DFT (PBEsol) gives InGaAlAs3 in Imm2, orthorhombic a mean electron mass of 0.04 electron masses.
LAK predicts that HfTa2C3 in P2_1/m, monoclinic (remark: doubtful: it includes the strain energy of another functional's geometry) has an energy of formation of -0.84 eV per atom.